{"formula": "B2 AgZn", "case": "-2% equibiaxial strain in (001)", "xc": "MS2", "mean density of states in a window of roughly ±0.2 eV centred on E_F [states/eV per atom]": 0.241, "mean Fermi velocity ⟨v_F⟩ [10⁵ m/s]": 14.15}
{"formula": "PbSrHfNbO6", "sg": "F-43m", "case": "-1.5% equibiaxial strain in (001)", "xc": "GGA-PBEsol", "mean density of states in a window of roughly ±0.2 eV centred on E_F [states/eV per atom]": 0.324, "strain energy [meV atom⁻¹]": 8.424, "average in-plane normal stress (+ tensile, − compressive) [GPa]": -6.645}
{"formula": "SrCu4As2", "sg": "R-3m", "case": "-3% equibiaxial strain in (0001)", "xc": "GGA-PBEsol", "mean density of states in a window of roughly ±0.2 eV centred on E_F [states/eV per atom]": 0.292, "strain energy [meV atom⁻¹]": 22.22, "average in-plane normal stress (+ tensile, − compressive) [GPa]": -7.202}
{"formula": "Cu3Au-type Ni3Pt", "xc": "DFT-LDA", "mean density of states in a window of roughly ±0.2 eV centred on E_F [states/eV per atom]": 1.695, "spin polarization P close to the Fermi level [%]": -55.96, "arithmetic mean of the Voigt and Reuss shear moduli [GPa]": 109.0, "Hill-averaged Young's modulus [GPa]": 287.8, "elastic modulus C11 [GPa]": 349.4, "elastic modulus C12 [GPa]": 225.3}
{"formula": "B2 RuAl", "sg": "Pm-3m", "case": "at 6 GPa", "xc": "DFT-LDA", "mean density of states in a window of roughly ±0.2 eV centred on E_F [states/eV per atom]": 0.741, "mean Fermi velocity ⟨v_F⟩ [10⁵ m/s]": 5.888}
{"formula": "CeRu2Si2", "sg": "I4/mmm", "xc": "DFT-LDA", "remark": "doubtful", "mean density of states in a window of roughly ±0.2 eV centred on E_F [states/eV per atom]": 0.990}
{"formula": "Hf2CoNi2Si4", "sg": "Imm2", "case": "at 5 GPa", "xc": "GGA-PBE", "mean density of states in a window of roughly ±0.2 eV centred on E_F [states/eV per atom]": 0.654}
{"formula": "tetragonal CsO2", "sg": "I4/mmm", "case": "at 6 GPa", "xc": "rSCAN", "mean density of states in a window of roughly ±0.2 eV centred on E_F [states/eV per atom]": 2.033, "mean Fermi velocity ⟨v_F⟩ [10⁵ m/s]": 1.150}